Calculations on an antimony atom occupying a hafnium lattice site in HfSnS4 [P-3m1] (doped with 25% antimony) with r²SCAN yield a theoretical width of the largest electronic gap close to E_F of 0.522 eV and a theoretical E_LUMO − E_HOMO of 0.000 eV.